Calculated properties

Al<sub>2</sub>ZnZr (P4/mmm) by optB88-vdW (remark: doubtful) → mean Fermi velocity 7.966 10⁵ m/s
AuTi<sub>3</sub> (I4/mmm) by HSE06 (remark: doubtful) → mean Fermi velocity 2.476 10⁵ m/s
CrCuNb<sub>2</sub> (Fm-3m) by r²SCAN-L (remark: doubtful) → mean Fermi velocity 3.314 10⁵ m/s
alpha-IrV (Cmmm), -1% [100] uniaxial strain by revTPSS → mean Fermi velocity 2.850 10⁵ m/s
ordered HfIn<sub>0.5</sub>Ga<sub>0.5</sub> (P4/mmm) by MS2 (remark: doubtful) → mean Fermi velocity 4.401 10⁵ m/s
hcp barium, unrelaxed symmetry: Cmcm by PBEsol (remark: doubtful) → mean Fermi velocity 2.540 10⁵ m/s, Poisson's ratio (Hill average) 0.290, longitudinal speed of sound in a polycrystal 1.884 km/s, transverse speed of sound in a polycrystal 1.024 km/s, elastic Debye temperature 88.06 K [experiment: Ba (A2, Im-3m): Poisson's ratio = 0.28 (298 K); Ba (Im-3m): longitudinal speed of sound = 2.16 km/s; Ba (W type (bcc), Im-3m): transverse speed of sound = 1160 m/s; Ba (bcc, Im-3m): Debye temperature = 110 K]
ordered AlGe<sub>0.5</sub>Si<sub>0.5</sub> (Cm) by rSCAN (remark: doubtful) → mean Fermi velocity 9.207 10⁵ m/s
Ag2InGa (P4/mmm) by SG4 (remark: doubtful) → mean Fermi velocity 11.03 10⁵ m/s